trigonal CaY3Pt8 [No. 156]; vdW-DF-cx; density of states within about 0.4 eV of the Fermi level 0.616 states/eV per atom
(11-20)-oriented rhombohedral SrPuO4 surface [No. 166], 3.9 Å thick layer; DFT-HSE06 (remark: doubtful: it includes the strain energy of another functional's geometry); surface energy 0.32 J/m2
orthorhombic CdPtSi [No. 62]; DFT (LDA) (remark: doubtful: it includes the strain energy of another functional's geometry); formation energy -0.41 eV/atom
(11-20)-oriented trigonal FeCoNi2 surface [No. 164], 7.4 Å thick layer; EV93; density of states within about 0.2 eV of the Fermi level 1.202 states/eV per atom; spin polarisation near the Fermi level -73.23 %; largest spin moment on one atom 3.009 μB
rhombohedral Sc2O3 [No. 167]; MN15; theoretical band gap 7.90 eV; vs observed: Sc2O3 (cubic, Ia-3): band gap = 6.0 eV
hexagonal CsCdBr3, Cd_i^{0}, 30-atom cell, μ_i = μ_i(pure element); DFT-r2SCAN; formation energy 1.73 eV
Co2AlGe2, (0001) film, about 9 Å thick (on the ordered crystal's own axes), with Si for the outermost Ge; rVV10; density of states within about 0.2 eV of the Fermi level 0.331 states/eV per atom
(001)-oriented monoclinic ScSbO4 surface [No. 14], 5.3 Å thick layer; DFT-PBEsol; surface energy 1.33 J/m2
ZrPd7As2 [I4/mmm]; PET-OMat-S (machine-learned potential); volume 16.9 Å³/atom
tetragonal Sc4FeZn3 [No. 123]; DFT-r2SCAN; bulk modulus 90 GPa
(110)-oriented monoclinic TiTa2Te4 surface [No. 12], 10.4 Å thick layer; DFT-PBEsol; mean distance to the nearest neighbour 2.707 Å; distance between the film's outermost nuclei 9.569 Å; shortest distance between two atoms 2.626 Å
triclinic ordered NaInAs0.25P0.75 [No. 1]; SevenNet-l3i5 (machine-learned potential); volume 26.5 Å³/atom
YIr6Ge3Si [P-6m2], neutral Si-on-Ge antisite, 33-atom cell; r2SCAN-L; density of states within about 0.4 eV of the Fermi level 0.363 states/eV per atom
Cs2SeCl6 [Fm-3m], (110) surface, 14.5 Å film; optB88-vdW; electron affinity 3.93 eV
(110)-oriented tetragonal MgScZr2 surface [No. 99], 4.5 Å thick layer; r2SCAN+SOC (remark: doubtful: it includes the strain energy of another functional's geometry); surface energy 1.30 J/m2
monoclinic Sc4GaAl2N7 [No. 8], Pb_Sc (site 3 of 4), substituted fraction x = 1/12; PET-MAD-S 1.6 (machine-learned potential); substitution energy 7.30 eV
trigonal Rb2PtC6N6 [No. 162]; SevenNet-l3i5+D3(BJ) (machine-learned potential); formation energy -0.04 eV/atom
BaMgAuGa2 [Imm2], (100) surface, 11.1 Å film; DFT (LDA) (remark: doubtful: it includes the strain energy of another functional's geometry); surface energy 0.97 J/m2
triclinic CaHCl2 [No. 2], Se_Cl (site 1 of 2), substituted fraction x = 1/20; DFT-HSE06; theoretical widest gap near the Fermi level 3.949 eV; theoretical gap between filled and empty levels 1.925 eV; net spin moment of the cell 1 μB; largest spin moment on one atom 0.721 μB
cubic RbNa2Bi [No. 225]; DFT-HSE06; theoretical smallest direct gap 0.394 eV
Zr2AgAl [I4/mmm], (100) surface, 8.6 Å film; DFT-PBEsol; work function 3.85 eV
trigonal Zr2Sn3S5Se5 [No. 156], As_Se (site 5 of 5), substituted fraction x = 1/15; r2SCAN+D3(BJ)-ATM; theoretical gap between filled and empty levels 0.000 eV
FeSi2 [Cmce], F substituting for Si (site 1 of 2), 1 in 16; EV93; net spin moment of the cell 1.005 μB; largest spin moment on one atom 0.470 μB
Ti6Al2O, (0001) film, about 9 Å thick (on the ordered crystal's own axes), with Sn for the outermost Ti; DFT-r2SCAN; work function 4.21 eV